Simulation summary

| formula | symmetry | method | result |
|---|---|---|---|
| Li2CdPuCl8 | No. 10 | r²SCAN+U | EFG tensor eigenvalue V_zz for Li 0.081 ×10²¹ V/m²; Li quadrupolar asymmetry parameter η_Q 0.38; magnitude of e²qQ/h at the Li site 0.078 MHz; highest zero-field quadrupole resonance frequency of the Li nuclei 0.040 MHz; EFG tensor eigenvalue V_zz for Cd -11.0 ×10²¹ V/m²; Cd quadrupolar asymmetry parameter η_Q 0.24 |
| Mg2InGa | Fm-3m | r²SCAN | wavelength of the dip in reflectivity 570 nm; dip reflectivity R_dip 39 % |
| Ca3In2N4 | No. 15 | r²SCAN | electron DOS mass m_de 0.21 m0; effective density of states at the conduction band edge at 300 K 2.5e+18 cm⁻³; energy separation between the two lowest conduction bands 1.34 eV; effective mass of holes 0.81 m0; valence-band density-of-states effective mass 0.89 m0; VB effective density of states at 300 K 2.1e+19 cm⁻³ |
| TlPaOBr4 | No. 12 | r²SCAN+rVV10 | calculated minimum direct band gap with spin-orbit coupling 2.24 eV |